crystal; symmetry; case; theory; remark; result; lab value
TiVO4; Cmmm; (010) surface, 13.2 Å film; DFT (PBE); -; work function φ 5.5 eV; -
gallium phosphide (GaP); R-3m; (0001) facet, 6.3 Å film; DFT (PBE); doubtful: it includes the strain energy of another functional's geometry; E_surf 1.0 J/m^2; GaP (F-43m): surface energy 0.94 J/m² ((110) face, fracture energy, fracture experiments)
α-cristobalite SiO2; P41212; Ge substituting for Si, 1 in 8; WC; doubtful: it includes the strain energy of another functional's geometry; substitution energy 3.8 eV; -
Li4Al3GaO8; C2; -; DFT (PBEsol); -; theoretical band gap E_g 4.1 eV; -
ordered Ga0.5In0.5Sb; P3m1; (11-20) facet, 9.1 Å film; DFT (PBE); -; E_surf 0.3 J/m^2; -
T′-La2CuO4; I4/mmm; -; r2SCAN meta-GGA; doubtful; electronic DOS in a window of about ±0.2 eV centered on the Fermi energy 0.104 states/eV per atom; -
Sn3HfO8; Pmmm; Fe(Sn) defect (site 2 of 3), 1 in 6; DFT (PBEsol); -; substitution energy 2.5 eV; -
MgB2Si2; P21/c; neutral V(Mg) defect, 30-atom cell, from the pure elements; r2SCAN meta-GGA; -; defect formation enthalpy ΔH_f 2.3 eV; -